Calculated properties

When Zr₇Se (Fm-3m) is calculated with r2SCAN, the atomic volume is 21.9 Å3/atom.
When Sr3N2 (Ia-3) is calculated with r2SCAN, the atomic volume is 23.0 Å3/atom.